Calculated properties

1. Mo Σ7 (321)[-111] symmetric tilt GB (bcc) containing La, solute swapped for a Mo atom 2.3 Å from the plane of the boundary, one per 0.93 nm² of boundary area: DFT-r2SCAN (remark: this method missed its lab check) solute binding energy relative to a substitutional site in bulk Mo, negative if bound -1.74 eV
2. zirconium at the coincidence-lattice interface of molybdenum (110) with the nitrogen-terminated (111) face of TiN, A = 0.98 nm² per solute, coincidence lattice of 14:13 surface meshes, azimuthal rotation 0.8°, TiN strained by 0.2% and -2.7%: DFT-r2SCAN (remark: not checked against measurements; an idealized interface, with no sites tried inside the TiN) energy change on moving the solute from a substitutional site in bulk Mo to the most stable segregation site -1.60 eV